DFT results

According to r2SCAN+rVV10 and r2SCAN, Ca4 Sb2 Te1 (I-42d) has a maximum thickness-shear electromechanical coupling coefficient k² of 1.2 %, a maximum clamped-film piezoelectric constant e_31,f of 0.27 C/m² and a maximum energy harvesting figure of merit of 0.49 GPa.